First-principles data

Hf2FePdSb2 (I-42d, tetragonal) was studied in r2SCAN meta-GGA, where its E_form equals -0.6 eV/atom.
Within HSE06 hybrid DFT, CsUAuTe3 (Cmcm, orthorhombic) is found to have a magnetic moment of 0.3 μB per atom.
Within DFT (PBEsol), PtNi3 (11-20) (R-3m, rhombohedral) (3.9 Å slab) is found to have a ⟨dNN⟩ of 2.370 Å, a distance between the top and bottom atomic planes of the slab of 2.698 Å and a min. internuclear distance of 2.214 Å.
Neutral gallium on the palladium site (Ga_Pd) in Ca2Pd3Ga (R-3m, rhombohedral) (24-atom simulation cell) was studied in LAK, where its density of states N(E) averaged over approximately EF ± 0.4 eV equals 0.383 states/eV per atom.
Within MS1, Cd5Zn3S7Te (Cm) is found to have a calculated largest eigenvalue gap in the neighborhood of the Fermi level of 1.438 eV and a calculated gap between the highest occupied and lowest unoccupied levels of 1.438 eV.
Within BEEF-vdW, a neutral gallium monovacancy (V_Ga) (next to 2 As and 2 Sb) in Ga6PAs2Sb3 (Cm, monoclinic) (36-atom simulation cell) (remark: doubtful) is found to have a net spin magnetization integrated over the cell of 0.006 μ_B and a largest local magnetic moment (spin contribution) of 0.000 μ_B.
Within HSE03, a (110)-oriented slab of Pd2AuZn (≈9-Å-thick layer) is found to have a calculated energy band gap of 0.0 eV.
Germanium substituting for silicon (Ge_Si) (site 3 of 3) in 5H-CaAlSi (P-6m2, hexagonal) (1 out of 20) was studied in r2SCAN meta-GGA, where its density of states N(E) averaged over approximately EF ± 0.4 eV equals 0.317 states/eV per atom.